DFT results

When the reaction ZnEt2 → ZnEt* + Et* (ZnEt2 = diethylzinc) at a full inhibitor layer of aniline (bound by aniline → C6H6N* + ½ H2; 4.5 per nm²), less one molecule per cell, on bare TiN(100) (1.78 nm² cell, gas at 10 Pa) is calculated with transition-state theory on optB88-vdW//r2SCAN+rVV10 (remark: not checked against measurements; with estimated vibrations), the base-10 logarithm of the reverse rate coefficient in s⁻¹ at 250 °C is 9.2.